First-principles data

cobalt disilicide, A-type step on the (111) surface, fluorite structure, unreconstructed, terrace ending in a whole Si-Co-Si layer, one layer high, from the vicinal (335) surface with terraces 11.9 Å wide, third lowest-energy edge termination in PBEsol at midway chemical potentials, whose least coordinated atom is Co with 4 neighbours, with 1 fewer Si atom per period than the crystal and its terraces would have, mean over the Co atoms with 7 neighbours within 2.76 Å
functional: DFT (PBEsol)
displacement u_⊥ from the bulk lattice site (normal to the vicinal plane, positive outwards): 0.02 angstrom
mean signed deviation of bond lengths from their bulk values: -0.5 %
mean energy of the filled d states (E_F set to zero): -2.17 eV

ruthenium monoaluminide in Pm-3m, [001] step on the (110) surface, single-height unreconstructed steps separated by 10.5 Å terraces on (320), edge termination ranked second in stability by PBEsol at the centre of the chemical potential window, lowest coordination number 8 on Ru, 0.5 Al atoms missing per period with respect to bulk and terraces, evaluated at the Ru site having 8 neighbours out to 3.09 Å
functional: DFT (PBEsol)
displacement u_⊥ from the bulk lattice site (normal to the vicinal plane, positive outwards): -0.22 angstrom
mean signed deviation of bond lengths from their bulk values: -2.0 %
mean energy of the filled d states (E_F set to zero): -1.85 eV

copper in Fm-3m, densely packed step exposing a triangular microfacet (step B) on the (111) facet, vicinal (553), 9.5 Å terraces, step height 1 ML, no reconstruction, avg. over Cu sites with CN = 9 for r_cut = 3.03 Å
functional: DFT (PBEsol)
displacement u_⊥ from the bulk lattice site (normal to the vicinal plane, positive outwards): -0.02 angstrom
mean signed deviation of bond lengths from their bulk values: -0.6 %
mean energy of the filled d states (E_F set to zero): -2.59 eV

nickel monoaluminide in Pm-3m, (111) facet, relaxed 1×1 slab, t = 16.5 Å, layer spacing d = 0.83 Å at the cut, as-cleaved Ni/Al surfaces, Al at 1.50 Å inward of the outermost atom on the Al surface
functional: DFT (r2SCAN)
z − z_bulk (z along the outward surface normal): 0.10 angstrom
in-plane displacement from the bulk position: 0.00 angstrom
partial charge from Bader analysis: 1.79 e
minimum Al-Ni distance: 2.428 angstrom

titanium(III) nitride in Fm-3m, square-microfaceted, densely packed step (type A) on the (111) surface, terminated by N atoms,, single-height unreconstructed steps separated by 6.9 Å terraces on (112), edge termination ranked second in stability by PBEsol at the centre of the chemical potential window, lowest coordination number 3 on Ti, 1.3 N atoms missing per period with respect to bulk and terraces, evaluated at the Ti site having 5 neighbours out to 2.53 Å
functional: DFT (PBEsol)
displacement u_⊥ from the bulk lattice site (normal to the vicinal plane, positive outwards): 0.05 angstrom
mean signed deviation of bond lengths from their bulk values: -2.2 %
mean energy of the filled d states (E_F set to zero): -3.38 eV

NiSi2, open step along [11-2] on the (111) surface, fluorite structure, unreconstructed, terrace ending in a whole Si-Ni-Si layer, one layer high, from the vicinal (021) surface with terraces 3.8 Å wide, third lowest-energy edge termination in PBEsol at midway chemical potentials, whose least coordinated atom is Si with 4 neighbours, stoichiometric, for the Si atom with 4 neighbours within 2.80 Å
functional: DFT (PBEsol)
displacement u_⊥ from the bulk lattice site (normal to the vicinal plane, positive outwards): -0.26 angstrom
mean signed deviation of bond lengths from their bulk values: -3.6 %

tungsten silicide, [1-11] step on the (110) surface, C11b structure, unreconstructed, one layer high, from the vicinal (2 1 -1) surface with terraces 5.9 Å wide, lowest-energy edge termination in PBEsol at midway chemical potentials, whose least coordinated atom is Si with 5 neighbours, stoichiometric, for the W atom with 9 neighbours within 3.13 Å
functional: DFT (PBEsol)
displacement u_⊥ from the bulk lattice site (normal to the vicinal plane, positive outwards): -0.03 angstrom
mean signed deviation of bond lengths from their bulk values: -0.2 %
mean energy of the filled d states (E_F set to zero): -2.67 eV